{"formula": "theta-Al2O3", "case": "hydrogen-vacancy pair (H_i–V_Al)", "xc": "HSE06", "binding energy (positive if they attract) (between neutral defects) [eV]": 6.05}
{"formula": "ordered AlAs0.5P0.5", "sg": "P-4m2", "case": "magnesium incorporated on the aluminum sublattice (Mg_Al), Δμ at the growth limit of lowest defect ΔH_f", "xc": "r2SCAN with HSE06 band edges", "remark": "further charges may be stable", "formation energy with Fermi level in mid gap [eV]": 0.77}
{"formula": "Ruddlesden–Popper Ca3Mn2O7", "sg": "Cmc21", "case": "interchange of one Ca atom and one Mn atom, charge: 0", "xc": "r2SCAN+U", "energy to exchange two nearby atoms [eV]": 3.95}
{"formula": "ScIn(BO3)2", "sg": "R-3", "case": "magnesium incorporated on the indium sublattice (Mg_In)", "xc": "r2SCAN with HSE06 band edges", "remark": "further charges may be stable", "unpaired electrons (charge 0)": 1, "unpaired electrons (charge -1)": 0.00}
{"formula": "Cu2MgSiTe4", "sg": "I-42m", "case": "neutral tellurium vacancy (V_Te), Te-rich", "xc": "r2SCAN+rVV10", "unrelaxed formation energy [eV]": 3.51, "change of net moment [μB]": 0.0}
{"formula": "In7AlAs8", "sg": "F-43m", "case": "(110) surface, ending in As over In4As2, from the bulk band edges", "xc": "HSE06", "electron affinity [eV]": 4.56}
{"formula": "cubic diamond (C)", "case": "tin-phosphorus pair (Sn_C–P_C)", "xc": "r2SCAN", "metastable transition level above valence band (+1/0) [eV]": 3.59}
{"formula": "(001)-oriented ordered CuGa0.5Al0.5Te2 surface", "sg": "I-42m", "case": "outermost layer a half-occupied layer of Cu, subsurface 2 Te, from the bulk band edges", "xc": "HSE06", "electron affinity [eV]": 3.80}
{"formula": "SrAg0.75Cu0.25As", "sg": "P63/mmc", "case": "random alloy", "xc": "HSE06", "theoretical band gap [eV]": 0.52}
{"formula": "α-quartz GeO2", "sg": "P3121", "case": "P on Ge's site next to a vacancy of Ge", "xc": "PBE0", "remark": "the host may rearrange around P_Ge–v_Ge(0); P_Ge–v_Ge can rearrange into a lower defect", "transition level above valence band (0/-1) [eV]": 3.70}
{"formula": "orthorhombic Sb2Se3", "sg": "Pnma", "case": "tellurium incorporated on the antimony sublattice (Te_Sb), Wyckoff 4c, x = 0.25, y = 0.25, z = 0.44", "xc": "r2SCAN+rVV10 with HSE06 band edges", "remark": "further charges may be stable; The perfect crystal gains by a distortion that a defect or a carrier set off in another calculation, so it is probably unstable at 0 K, and these numbers are for the undistorted form", "transition level above valence band (+1/-1) [eV]": 0.58, "transition level below conduction band (+1/-1) [eV]": 0.31}
{"formula": "CaMgSi2O6", "sg": "C2/c", "case": "manganese incorporated on the magnesium sublattice (Mn_Mg)", "xc": "r2SCAN with HSE06 band edges", "remark": "further charges may be stable; Its formation energy is below zero at every Fermi level, so either the crystal takes up this defect in bulk, or a competing phase that would limit it isn't listed", "emission width at 300 K (electron capture at charge +1) [eV]": 0.83}
{"formula": "(10-10)-oriented BiScTeO6 surface", "sg": "P-31c", "case": "outermost layer Sc (out of ScTe), subsurface 2 O, 2 O, Te (out of ScTe) and 2 O, from the bulk band edges", "xc": "HSE06", "electron affinity [eV]": 2.71}
{"formula": "(0001)-oriented ScFe6Ge6 surface", "sg": "P6/mmm", "case": "outermost layer a half-occupied layer of Ge, subsurface Ge", "xc": "r2SCAN", "surface energy [J/m2]": 1.40}
{"formula": "ordered Hf0.5Zr0.5O2", "sg": "P-1", "case": "oxygen vacancy diffusion, ion charge: -2, path: the easiest that leads in all three directions", "xc": "r2SCAN on a learned potential's paths", "migration barrier in all three directions [eV]": 1.06}
{"formula": "bixbyite In2O3", "case": "tin-tin pair (Sn_In–Sn_In)", "xc": "HSE06", "net spin moment (charge +2) [μB]": 0}
{"formula": "LaSbS2Br2", "sg": "P21/c", "case": "europium incorporated on the lanthanum sublattice (Eu_La), Wyckoff 4e, x = 0.38, y = 0.62, z = 0.26", "xc": "r2SCAN+rVV10 with HSE06 band edges", "unpaired electrons (charge 0)": 6, "unpaired electrons (charge -1)": 7}
{"formula": "tetragonal PbO", "case": "neutral lead vacancy (V_Pb), Pb-rich", "xc": "r2SCAN+rVV10", "unrelaxed formation energy [eV]": 5.59, "change of net moment [μB]": 0.0}
{"formula": "C32H22F10N2O6", "sg": "P-1", "case": "sulfur incorporated on the fluorine sublattice (S_F), Wyckoff 2i, x = 0.26, y = 0.74, z = 0.56, at equilibrium with the decomposition phases", "xc": "r2SCAN+rVV10 with HSE06 band edges", "formation energy with Fermi level at valence band top (charge +1) [eV]": -0.23, "formation energy with Fermi level at valence band top (charge 0) [eV]": 0.39, "formation energy with Fermi level at valence band top (charge -1) [eV]": 2.57}
{"formula": "(11-20)-oriented InAlVF6 surface", "sg": "P312", "case": "outermost layer F, subsurface F and F, from the bulk band edges", "xc": "HSE06", "electron affinity [eV]": 2.07}
{"formula": "Yb3AuIn3Ge2", "sg": "P-62m", "case": "(10-10) surface, ending in Yb over Ge", "xc": "r2SCAN", "outer atoms move out from slab middle (Yb) [Å]": -0.16}
{"formula": "(01-12)-oriented ScGa(BO3)2 surface", "sg": "R-3", "case": "outermost layer BO, subsurface 2 O", "xc": "r2SCAN", "surface energy [J/m2]": 1.23}
{"formula": "CuZnCr4Se8", "sg": "F-43m", "case": "(111) surface, ending in Cr over Cu and, on the other side, ending in Zn over 4 Se", "xc": "r2SCAN", "mean surface energy [J/m²]": 0.77, "mean tensile surface stress averaged over directions [N/m]": -0.1}
{"formula": "ordered AgGaTe1.5Se0.5", "sg": "C2", "case": "tellurium vacancy (V_Te), 2a site (0, 0.71, 0), most favorable growth conditions for the defect", "xc": "r2SCAN+rVV10 with HSE06 band edges", "remark": "further charges may be stable", "formation energy with Fermi level in mid gap [eV]": 2.23}